Calculated properties

* luzonite Ga$_{0.75}$Al$_{0.25}$As, Mn$_{i}$, an ordered alloy: r2SCAN with HSE06 band edges (remark: a lower state may be missing) ZPL energy for hole capture by the +1 charge state 1.05 eV, Franck–Condon relaxation energy on hole trapping by the +1 charge state 0.51 eV, luminescence band width at 300 K for capture of a hole by the defect with charge +1 0.39 eV
* amorphous Ga-Zn oxide (Ga:Zn = 1:1), O atom (bonded to 1 Ga and 2 Zn; 3.36 Å from the defect) at an O vacancy (charge 0; the missing O was bonded to 2 Ga and 1 Zn; nearest metals Zn at 1.5 Å, Ga at 1.6 Å, Ga at 2.5 Å, Zn at 3.0 Å and Ga at 3.3 Å): HSE06 on r2SCAN geometries (remark: such values missed their lab check; a learned potential made the glass) C_Q(¹⁷O) 5.79 MHz
* zinc-blende Ge$_{0.5}$Si$_{0.5}$ (F$\bar{4}$3m, no. 216), C$_{i}$, ordered model, charge +1, 1 unpaired electron: PBEsol (partly with r2SCAN force constants) + T-matrix (remark: not checked against measurements; leaves out scattering by the defect's spin or reorientation; from a small supercell, whose images affect the defect strongly; the real, disordered material conducts heat much less well) f$_{res}$,min from the phonon scattering phase shifts, sharp or broad resonance 1.7 THz
* bixbyite In$_2$O$_3$, P$_{O}$, charge +2, spin 1/2, about C1 symmetry, nucleus: In with 5 O at 2.11 to 2.23 Å and 1 P at 2.74 Å, 2.74 Å from the atom with the most spin: HSE06 (remark: this charge is never the stable one; the isotropic part lacks core polarization) smallest-magnitude principal component of the indium-115 hyperfine interaction -22.1 MHz, indium-115 hyperfine tensor eigenvalue with the second-largest absolute value -25.4 MHz, largest-magnitude principal value of the ¹¹⁵In hyperfine tensor 40.8 MHz
* amorphous In-Ga oxide (In:Ga = 3:1), O atom (bonded to 1 In and 2 Ga; to 2 Ga without the defect; 3.70 Å from the defect) at interstitial H (charge +1; as a hydroxyl; nearest metals Ga at 2.2 Å, In at 2.6 Å, In at 3.0 Å, Ga at 3.1 Å and In at 3.2 Å): LAK on r2SCAN geometries (remark: such values missed their lab check; a learned potential made the glass) C_Q(¹⁷O) 4.24 MHz
* amorphous multicomponent oxide with In, Ga and Zn cations in a mole ratio of 1:1:4, Zn atom (bonded to 4 O; 2.11 Å from the defect) at an O vacancy (charge +2; the missing O was bonded to 1 In, 1 Ga and 2 Zn; nearest metals Zn at 2.1 Å, Zn at 2.3 Å, Ga at 2.3 Å, In at 2.6 Å and Ga at 2.9 Å): HSE06 on r2SCAN geometries (remark: such values missed their lab check; a learned potential made the glass) zinc-67 quadrupolar coupling C_Q 36.6 MHz
* surface reaction SiH(CH$_3$)$_3$_ads → Si(CH$_3$)$_3$_ads + H_ads on Mo(110) with 10.7 × 10¹⁴ cm⁻² of preadsorbed F, 1.12 nm² cell: harmonic transition-state theory on RPBE//rev-vdW-DF2 (remark: the layer rearranges into a higher form than its reference, and a lower one may exist; the layer has a lower arrangement that the search missed; may be too fast, as any rise to the separated fragments isn't counted) log10(k$_f$/s⁻¹) at 200 °C 7.8, log10(k$_f$/s⁻¹) at 300 °C 8.5, log10(k$_f$/s⁻¹) at 400 °C 9.1
* sublimation Ga2(C4H7O3)2(Me)4(s) → Ga2(C4H7O3)2(Me)4(g) (C4H7O3 has SMILES COC(=O)C(C)[O-]), molecular crystal, space group P21, 2 formula units per primitive cell: r2SCAN-D4//rev-vdW-DF2 (remark: the same calculation in rev-vdW-DF2 missed its lab check on differences between like compounds) static-lattice sublimation energy 114.3 kJ mol⁻¹, latent heat of sublimation at 298 K 109.5 kJ mol⁻¹, D4 dispersion contribution to the static sublimation energy 71.8 kJ mol⁻¹